Calculated properties

GaNiRuV (I-4m2, No. 119), (100) slab, thickness t = 5.7 Å by DFT-LDA => density of states within about 0.2 eV of the Fermi level 0.958 states/eV per atom
RhRuSrSi$_{2}$ (I-4m2, No. 119), (100) slab, thickness t = 4.2 Å by MGGAC => density of states within about 0.2 eV of the Fermi level 0.641 states/eV per atom